portlandite CaH2O2, two-dimensional crystal, 2-layer; LDA; EA: 1.11 eV
Al2PN, sheet; PBEsol; EA: 3.76 eV
(11-20)-oriented ordered Cd0.25Hg0.25Zn0.5S surface (P3m1), d_slab = 8.0 Å; HSE06@PBE; EA: 4.11 eV
ordered In0.5Ga0.5Se0.5Te0.5 (R3m), two-dimensional crystal, 2-layer; optB88-vdW (remark: doubtful); EA: 4.82 eV